Calculated properties

GaAlO$_3$ (space group R32), Zn$_{Al}$, 25% Zn-doped by TASK => M$_{tot}$ per cell 1 μB, largest local spin magnetic moment μ$_{spin}$ 0.118 μB
In$_4$Sb$_3$As (space group P$\bar{4}$3m), Va$_{As}$[0], 32-site supercell by r²SCAN0 => M$_{tot}$ per cell 1 μB, largest local spin magnetic moment μ$_{spin}$ 0.030 μB
InAl$_2$PAs$_2$ (space group Imm2), Al$_{As}$[0] (next to 4 Al), 30-site supercell by PBE => M$_{tot}$ per cell 1.939 μB, largest local spin magnetic moment μ$_{spin}$ 0.137 μB
Ta$_2$O$_5$ (space group Pbam), Zr$_{Ta}$, 1-in-8 replacement by PBEsol+U => M$_{tot}$ per cell 1.004 μB, largest local spin magnetic moment μ$_{spin}$ 0.124 μB
Sn2S3Se (space group P3m1), I substituting for S (site 2 of 6), 5.56% I by PBE+D3 (remark: doubtful) => M$_{tot}$ per cell 0.000 μB, largest local spin magnetic moment μ$_{spin}$ 0.000 μB
ScInAl$_2$O$_6$ (space group R3), Si$_{Al}$ (site 1 of 2), 12.5% Si-doped by PBEsol (remark: doubtful) => M$_{tot}$ per cell 0.407 μB, largest local spin magnetic moment μ$_{spin}$ 0.036 μB
PbCdBr4 (space group P2/m), neutral Cd vacancy, 24-atom cell by rev-vdW-DF2 (remark: doubtful: the moment doesn't fit the electron count, so bands are partly filled on this k-mesh) => M$_{tot}$ per cell 1.028 μB, largest local spin magnetic moment μ$_{spin}$ 0.061 μB
alpha-cristobalite GeO2 (space group P41212), Ga substituting for Ge, 12.5% Ga by PBE+D3 => M$_{tot}$ per cell 1 μB, largest local spin magnetic moment μ$_{spin}$ 0.186 μB